When a P-for-Ge substitution (next to 4 Si) in tetragonal SnSiGe2 [P-4m2] (1/16 substitution) is calculated with r2SCAN+SOC (remark: doubtful), the substitution energy is 0.33 eV.